First-principles data

crystal  symmetry  system  theory  a-axis phonon thermal conductivity κph [W m-1 K-1]  lattice thermal conductivity along the b axis [W m-1 K-1]  κL along c [W m-1 K-1]
Mn₉Zn₃O₁₆  P4̄m2, no. 115  calculated at 300 K  r2SCAN+U  18  18  10
aragonite-type PrBO₃  -  calculated at 300 K  r²SCAN  4.2  4.1  4.3